We ran r²SCAN molecular dynamics on one impact of a neutral 25 eV Xe atom on surface-fluorinated monoclinic HfO2(-111) (F areal density 18.3 nm⁻²) (θ = 0° from the surface normal, impact parameter b = 1.14 Å (F, height 1.0 Å) and 1.30 Å (Hf, depth 0.5 Å), T_slab = 0 K, depth = 0 at the topmost host atom, negative above) (remark: one trajectory, not a mean) and found that its projectile depth position (t = 1.3 fs) is -4.40 angstrom, its projectile depth position (t = 11.6 fs) is -3.78 angstrom, its projectile depth position (t = 22.3 fs) is -3.13 angstrom, its projectile depth position (t = 33.1 fs) is -2.50 angstrom, its projectile depth position (t = 47.1 fs) is -1.79 angstrom and its projectile depth position (t = 63.2 fs) is -1.13 angstrom.

When one impact of a neutral 75 eV Ar atom on F-terminated Si(100)-(2×1) (one F per dimer atom) (incident at 0° to the surface normal, trajectory 1.31 Å and 0.63 Å from two Si atoms at 2.5 Å and 3.9 Å below the top respectively, 0 K slab, depth zero at the host's highest atom and increasing inward) is calculated with r²SCAN molecular dynamics (remark: the slab is thin for this impact; one trajectory, not a mean), the projectile depth position (t = 0.7 fs) is -3.99 angstrom, the projectile depth position (t = 4.1 fs) is -3.34 angstrom, the projectile depth position (t = 7.5 fs) is -2.69 angstrom, the projectile depth position (t = 11 fs) is -2.04 angstrom, the projectile depth position (t = 14.4 fs) is -1.39 angstrom and the projectile depth position (t = 17.9 fs) is -0.74 angstrom.